Calculated properties

compound	system	functional	shortest distance from the molecule's O to an inhibitor's H [Å]	height of the precursor's Ru above the undisturbed layer's top heavy atom [Å]	net Bader charge of the adsorbed molecule [e]
bare Mo(110)	tricarbonyl(trimethylenemethane)ruthenium adsorbed on a full inhibitor layer of butanethiol (bound by BuSH → C4H9S* + ½ H2; 5.9 per nm²), 1.54 nm² cell	r2SCAN+rVV10	2.59	3.7	-0.01